| Compound | Symmetry | Functional | Result |
|---|---|---|---|
| InZrSeS | R3m | r²SCAN | Bader volume averaged over In sites 30.0 Å^3; Bader volume averaged over Zr sites 13.2 Å^3; Bader volume averaged over Se sites 29.3 Å^3; Bader volume averaged over S sites 26.2 Å^3 |
| Cu2AgAl | Pmmn | r²SCAN | copper 3d occupation number per atom 9.8; barycentre of the filled part of the Cu 3d band referenced to the Fermi energy -3.22 eV; silver 4d occupation number per atom 9.8; barycentre of the filled part of the Ag 4d band referenced to the Fermi energy -5.79 eV; aluminum 3p occupation number per atom 2.8; barycentre of the filled part of the Al 3p band referenced to the Fermi energy -3.78 eV |
| TlMnTc2O8 | C2/m | r²SCAN | mean Mn spin moment together with the spin it induces in its surroundings 3.99 Bohr magnetons |
| Hf2SeS2 | Immm | r²SCAN | volume-normalised absorption cross-section of a small spherical particle in water over 400–700 nm 21 μm²/μm³; volume-normalised absorption cross-section of a small spherical particle in water over 700–1350 nm 12 μm²/μm³ |
| CsTlIBr | R3m | HSE06 | calculated smallest valence-to-conduction band separation at the same k-point 3.86 eV; calculated band-gap energy (incl. SOC) 3.52 eV; calculated smallest direct gap including spin–orbit coupling (SOC) 3.55 eV |
| K2NaTcO4 | I-4 | r2SCAN shifted to the HSE06 gap | long-wavelength index of refraction 1.88; electronic part of the relative permittivity (ε_el) 3.53; refractive index n (λ = 589 nm) 2.02; birefringence in the long-wavelength limit 0.139; 589 nm birefringence 0.104; direct-transition absorption onset at α = 1 × 10⁴ cm⁻¹ 2.22 eV |
| VSb2Se4 | C2/m | r2SCAN+rVV10 | mean atomic volume 26 Å³ per atom |
| BaYAuTeSe2 | Cmcm | r2SCAN+rVV10 | band gap pressure coefficient 4.9 meV/GPa; calculated change in band gap per unit volumetric strain -0.21 eV; calculated volume deformation potential of the minimum direct band gap -0.65 eV; bulk modulus of elasticity 42.8 GPa |